Simulation summary

HSE06 on r2SCAN geometries gives an O atom (bonded to 1 In and 2 Ga; to 2 In and 2 Ga without the defect; 1.83 Å from the defect) at an O vacancy (charge +2; the missing O was bonded to 2 In and 2 Ga; nearest metals Ga at 2.2 Å, In at 2.4 Å, In at 2.5 Å, Ga at 3.0 Å and Ga at 3.3 Å) in amorphous In-Ga-Zn-O (In:Ga:Zn = 2:3:1) (remark: such values missed their lab check; a learned potential made the glass) a nuclear quadrupole coupling constant C_Q of ¹⁷O of 5.57 MHz.
G0W0@ωB97X-D3(BJ)//ωB97X-D3(BJ) predicts that gaseous BH(CO) (name: carbonylhydridoboron) (remark: not checked against measurements) has a negative of the energy of occupied level 7 relative to vacuum, counted from the highest, degenerate levels grouped of 17.9 eV, a negative of the energy of occupied level 8 relative to vacuum, counted from the highest, degenerate levels grouped of 20.5 eV, a negative of the energy of occupied level 9 relative to vacuum, counted from the highest, degenerate levels grouped of 22.1 eV and a negative of the energy of occupied level 10 relative to vacuum, counted from the highest, degenerate levels grouped of 34.2 eV.
RPBE + harmonic transition-state theory on rescaled rev-vdW-DF2 geometries and vibrations predicts that outward H diffusion at RuAl(110) (Al/Ru termination) (1.3 H atoms/nm², from its most stable site up to 2.15 Å deep to that on the surface, no tunneling) (remark: not checked against measurements; almost no barrier, so only a formal rate) has a decimal logarithm of the rate constant k in reciprocal seconds at 200 °C of 13.0, a decimal logarithm of the rate constant k in reciprocal seconds at 300 °C of 13.1 and a decimal logarithm of the rate constant k in reciprocal seconds at 400 °C of 13.1.
DFT-r2SCAN gives a substitutional Cu impurity at the Al site in Al3Ni2 [P-3m1] (the lowest of the inequivalent sites) a Bader charge on Cu of -0.37 e, a Cu site moment, m(Cu) of 0 μB, an Ω_rel of -2.0 Å³, a shortest Cu-Ni interatomic distance of 2.46 Å and a shortest Cu-Al interatomic distance of 2.60 Å.
PBE0-D3(BJ) on r2SCAN+rVV10 geometries gives the reaction As-As + HCl → As-Cl + H-As of one molecule with one As-As bond in As2Se3 (amorphous) (at one 2.55 Å bond picked for a low transition state, with the attacked As bonded to 2 Se and 1 As, and the leaving As to 1 Se and 2 As at angles of 85° and 101° to the bond) (remark: the same calculation in r2SCAN+rVV10 missed its lab check on reaction energies; a learned potential made the glass) an E(product) − E(empty glass) − E(free molecule) of -0.05 eV.
ωB97M-V//ωB97X-D3(BJ) predicts that gaseous Mg(SiMe3)Cl (name: chloro(trimethylsilyl)magnesium) has a residual weight of the vertically ionized orbital after projecting out the occupied free-atom shells of 6 % and a r_rms (ionized orbital, vertical ionization) of 2.1 Å.
optB86b-vdW on r2SCAN geometries predicts that Fe migration by the vacancy mechanism in NbN [P-6m2] (on N's site, paired with a vacancy of N, rich limits set by the pure elements or spontaneous vacancies, ignoring other compounds) (remark: the same calculation in r2SCAN missed its lab check; diffusion in real samples may be far faster) has an activation energy of diffusion with equilibrium vacancies, Nb-rich of 3.23 eV and an activation energy of diffusion with equilibrium vacancies, N-rich of 5.90 eV.
optB86b-vdW on r2SCAN geometries gives migration of the Zn interstitial in WC (tungsten carbide) [P-6m2] (remark: not checked against measurements) an in-plane migration barrier, (001) plane of 2.85 eV, an Em (3D), upper bound of 5.48 eV and a formation energy of the highest transition state for Zn migration, referenced to bulk Zn of 10.24 eV.
LDA on PBEsol geometries gives randomly placed Ir atoms on Co sites in CoSi2 (cobalt disilicide) [Fm-3m] (12.1 per 100 lattice sites, or 36% of the Co sites) (remark: a cell changed shape, which a film might not allow) a DOS at EF of 0.32 states/(eV atom).
ωB97M-V//r2SCAN+rVV10 predicts that the reaction O-H* + Sn(NMe2)4 → O-Sn(NMe2)3* + HNMe2 (first ligand exchange) on hydroxylated (001) surface of anatase TiO2, bearing 4.7 terminal OH groups per square nanometre (1.28 nm² cell) (remark: r2SCAN+rVV10 missed its lab check on barriers; a barrierless path may exist; a higher saddle may lie on the way; other bonds change too; the saddle covers only a later part of the step; the saddle covers only part of the step) has a backward barrier from the adsorbed products of 0.69 eV.
r2SCAN+rVV10 predicts that the reaction O-Ru(C5H5)* + N2H4 → O-Ru(NHNH2)* + CpH (co-reactant's ligand exchange; following O-H* + RuCp2 → O-Ru(C5H5)* + CpH; the grafted Ru is bonded to one O and one OH of the surface) on α-cristobalite SiO2(101) with single silanols (one OH per surface Si) at 4.9 per nm² (1.63 nm² cell) (remark: this method missed its lab check on barriers; a spin crossing wasn't calculated; the path ends above the lowest product, and the step's own rise may be far lower) has an overall reaction barrier, maximum energy rise from any state to a subsequent state, including product desorption of 4.01 eV.
r2SCAN ΔSCF on r2SCAN+rVV10 geometries predicts that a C atom (bonded to 3 H and N; one of 2 alike) of intact adsorbed HNMe2 on hydroxylated m-HfO2(001) at a bridging OH coverage of 7.6 nm⁻² (coverage 0.95 per nm²) (remark: not checked against measurements) has a ΔBE C 1s vs. HNMe2(g), C bonded to 3 H and N of -0.80 eV, an initial-state part of the C 1s shift (relative to C bonded to 3 H and N in gaseous HNMe2) of 0.59 eV and a final-state (screening) part of the C 1s shift (relative to C bonded to 3 H and N in gaseous HNMe2) of -1.39 eV.
RPBE predicts that Ru diffusion in bulk Rh (remark: the same calculation in r2SCAN missed its lab check; not relaxed in its magnetic state) has an Em of the substitutional Ru–Rh vacancy pair of 2.08 eV.
ωB97M-V/C-PCM//B3LYP-D4 with no outer waters gives the complex formation equilibrium [Ti(H2O)6]³⁺ + C2O4²⁻ ⇄ [Ti(C2O4)(H2O)4]⁺ + 2 H2O in aqueous medium (ligand, in any protonation state: oxalate) (remark: the same calculation in ωB97M-V/SMD missed its lab check) a log K for binding at 25 °C of 35.4.
G0W0@ωB97X-D3(BJ)//ωB97X-D3(BJ) predicts that gaseous Ir(OMe) (name: methoxoiridium) (remark: not checked against measurements) has a negative of the energy of occupied level 7 relative to vacuum, counted from the highest, degenerate levels grouped of 10.2 eV, a negative of the energy of occupied level 8 relative to vacuum, counted from the highest, degenerate levels grouped of 10.8 eV, a negative of the energy of occupied level 9 relative to vacuum, counted from the highest, degenerate levels grouped of 11.8 eV, a negative of the energy of occupied level 10 relative to vacuum, counted from the highest, degenerate levels grouped of 12.1 eV, a negative of the energy of occupied level 11 relative to vacuum, counted from the highest, degenerate levels grouped of 12.2 eV and a negative of the energy of occupied level 12 relative to vacuum, counted from the highest, degenerate levels grouped of 15.2 eV.
harmonic transition-state theory on rev-vdW-DF2 predicts that the reaction CN* → C* + N* on Al/Co-terminated CoAl(110) precovered with 4.4 N per nm² (0.91 nm² cell) (remark: this method missed its lab check on clean surfaces' barriers; the program warned about an electronic state; the layer rearranges into a higher form than its reference, and a lower one may exist; the surface itself rearranges) has a log10 of the reverse rate constant in s⁻¹ at 300 °C, per site at unit coverages of 3.3.
DFT (LDA) gives polar o-Hf0.5Zr0.5O2 co-doped on the cation sublattice with La (12.5%) and Mo (6.25%) (stress-free, one quasi-random Hf13Zr13La4Mo2O64 cell, lowest unconstrained path found for polarization reversal in 32 formula units) (remark: not checked against measurements; the path passes a structure below both polar states; its saddle is one of uniform reversal) a ΔEsw (switching barrier) of 6.4 meV per formula unit.
rev-vdW-DF2//r2SCAN+rVV10 gives MgCp2 adsorbed on fluorinated wurtzite ZnO(10-10), with 11.9 F per nm² (coverage 0.75 per nm², reacted: split into MgC5H5 (on F and O) and C5H5 (on Zn), 5 Mg-C bonds opened) (remark: not checked against measurements; the surface is metastable, as it has a lower form; other products may be lower) an E_ads for reactive adsorption from the gas phase (negative if exothermic) of -2.21 eV.
r2SCAN+rVV10//rev-vdW-DF2 gives the reaction Al(N(CH3)2)2(iPr-amd)* → Al(N(CH3)2)(iPr-amd)* + N(CH3)2* on Al/Cu-terminated θ-CuAl2(101) (iPr-amd: N,N'-diisopropylacetamidinate) (remark: the same calculation in rev-vdW-DF2 missed its lab check) a reaction barrier measured from the adsorbed reactant of 0.10 eV and a TS energy vs. gas-phase reactant of -2.17 eV.
r2SCAN ΔSCF on HSE06 geometries predicts that a Zr atom (bonded to 6 O at 1.98 to 2.21 Å; 4.4 Å from the defect's centre; 4.9 Å into the amorphous Hf0.5Zr0.5O2 from the SiO2/Hf0.5Zr0.5O2 interface nearest the channel's upper face) at interstitial H (charge +1; 4.9 Å into the amorphous Hf0.5Zr0.5O2 from the SiO2/Hf0.5Zr0.5O2 interface nearest the channel's upper face) in a stack of Hf0.5Zr0.5O2/SiO2 (IL)/Si(001) (remark: atoms' shifts narrowly missed their lab check; one small model of the interface; a final state kept from drawing electrons into an empty level) has a Zr 3d core-level shift with respect to the mean binding energy in the interior of a-Hf0.5Zr0.5O2 without the defect of 0.01 eV.
DFT-PBEsol predicts that the band of the bend of CH bonded to two C and Hf (the 4th highest in wavenumber of 5 such; 2 modes per cell) at the reacting site after the step N-H* + HfCp(NMe2)3 → N-Hf(C5H5)(NMe2)2* + HNMe2 on β-Si3N4(0001) surface terminated with 6.0 NH2 and 6.0 NH per nm² (1.5 nm² cell) (remark: not checked against measurements; the product may have lower forms) has an IIR per cell (E ⊥ surface) of 7.3 km/mol.
rev-vdW-DF2 predicts that the sublimation 1/2 In2(C4H11OSi)2(CH2SiMe3)4(s) → InC12H33OSi3(g) (C4H11OSi has SMILES C[Si](C)(C)C[O-], CH2SiMe3 has SMILES C[Si](C)(C)[CH2-]) (molecular crystal, space group P-1, 2 formula units per primitive cell, hypothetical packing copied from the Ga analogue) (remark: this method missed its lab check on differences between like compounds) has a zero-point energy change on sublimation of -5.6 kJ mol⁻¹.
r2SCAN+rVV10 gives Pd_5 on clean GaAs(110) (lowest form found, unreacted with the surface) (remark: this method missed its lab check; an atom lies within the surface; a larger cell may hold a lower, longer shape; rests on an intact structure that is metastable against reacting with the surface) an energy gain per atom on clustering of isolated adatoms (positive if clustering is favorable) of -0.05 eV, a binding energy per atom relative to free atoms (positive = bound) of 3.88 eV and an energy cost of dividing into two surface-bound clusters with 3 and 2 atoms of 0.13 eV.
PBEsol ΔSCF on r2SCAN geometries predicts that a substitutional Pd impurity at the Ge site in tetragonal germanium dioxide (charge 0, atom: Ge with 6 O at 1.86 to 1.92 Å, 2.9 Å from the defect) (remark: such values missed their lab check) has a Ge 2p core-level shift relative to the perfect crystal of -0.16 eV.